First-principles data

| Compound | Functional | Remark | Result |
|---|---|---|---|
| bimolecular oxidative-addition reaction between Rh(CH₂CHCH₂)(CO)(g) and NH₃(g) producing RhH(CH₂CHCH₂)(NH₂)(CO)(g) | ωB97M-V//ωB97X-D3(BJ) | this method missed its lab check on activation energies | enthalpy of the singlet transition state relative to the separated reactants at 298 K 29.9 kJ/mol |
| gas-phase ligand exchange between Co(CH₂CHCH₂)(CO)₃ and SiH₂Cl₂ to form CoCl(CO)₃ and SiH₂ClCH₂CHCH₂ | PBE0-D3(BJ)//ωB97X-D3(BJ) | not checked against measurements; part of the path wasn't followed, so the barrier may be higher | enthalpy of the singlet transition state relative to the separated reactants at 298 K 126.5 kJ/mol |
| gas-phase reaction Zr(OiPr)4 → Zr(OH)(OiPr)3 + propene | r2SCAN-D4//PBE0-D3(BJ) | not checked against measurements | enthalpy of activation at 298 K (one step) 245.0 kJ/mol |
| gas-phase conversion of MoOCl₄ to MoO(SiCl₃)Cl₃ via silylation by Si₂Cl₆ with release of SiCl₄ | PBE0-D3(BJ)//ωB97X-D3(BJ) | not checked against measurements | enthalpy of the singlet transition state relative to the separated reactants at 298 K 176.9 kJ/mol |